Simulation summary

compound  symmetry  theory  result
Os$_{2}$ErSi$_{2}$  I4/mmm  r2SCAN  real part of the dielectric constant at a wavelength of 633 nm -0.32; imaginary part of the relative permittivity at 633 nm 7.6
β-VO$_{5}$P  -  r2SCAN  band gap pressure coefficient 6.5 meV/GPa; calculated dE_g/d ln V -0.26 eV; calculated dE_g^dir/d ln V -0.22 eV; bulk modulus of elasticity 40.5 GPa
Rb3CdF6  P21/c  r2SCAN  shortest Cd–F distance 2.13 Å; shortest Rb–F distance 2.68 Å
Mo$_{5}$WTa$_{6}$  Immm  r2SCAN  Im ε$_{inter}$ at ħω = 0.5 eV 43; Im ε$_{inter}$ at ħω = 0.75 eV 31; Im ε$_{inter}$ at ħω = 1 eV 27; Im ε$_{inter}$ at ħω = 1.25 eV 27; Im ε$_{inter}$ at ħω = 1.5 eV 21; Im ε$_{inter}$ at ħω = 2 eV 15
PdAu3In3Sn3  P3m1  r2SCAN  width of the hyperbolic region 0.00 eV; ⟨ε$_{2}$^inter⟩ (800–2500 nm) 49
Rb$_{3}$GdB$_{2}$O$_{6}$  P$\bar{3}$m1  r2SCAN  valence band effective density of states N$_{v}$ at 300 K 2.1e+20 cm⁻³; energy offset ΔE to the next same-spin valence band 0.13 eV; separation of the valence-band edges of the two spin channels 0.00 eV
TlBiP2S7  P21/c  r2SCAN  Tl 6s electron count per atom (filled states) 2.0; barycentre of the filled part of the Tl 6s band referenced to the valence band edge E$_{v}$ -3.84 eV; Tl 6p electron count per atom (filled states) 0.8; Bi 6s electron count per atom (filled states) 2.0; barycentre of the filled part of the Bi 6s band referenced to the valence band edge E$_{v}$ -9.75 eV; Bi 6p electron count per atom (filled states) 2.1
YSr$_{5}$Se$_{6}$  C2/m  r2SCAN+rVV10  real part of the dielectric constant at a wavelength of 633 nm 3.6; imaginary part of the relative permittivity at 633 nm 0.34
GaZnRuCo  I$\bar{4}$m2  r2SCAN  worst-axis ρ$_{0λ}$ 14.3 ×10⁻¹⁶ Ω m²
MnZrGe  P4/nmm  r2SCAN  bulk modulus B$_{0}$ 120 GPa
C4H4N4O2Zn  P21/c  r2SCAN+rVV10  shortest C–H distance 1.09 Å; shortest C–O distance 1.26 Å; minimum N–N interatomic distance 1.29 Å; shortest C–N distance 1.33 Å; shortest Zn–N distance 1.98 Å
Cu13Ge2  P-1  r2SCAN  worst-axis ρ$_{0λ}$ 12.2 ×10⁻¹⁶ Ω m²